Simulation summary

Sn incorporated on the Te sublattice in Cd1 Mg3 Te4 in P-43m (chemically ordered alloy) was studied in r²SCAN+rVV10 (remark: the spin is unsure), where its local magnetic moment on the Sn atom in charge state -1, within its PAW sphere equals 0.29 μ_B.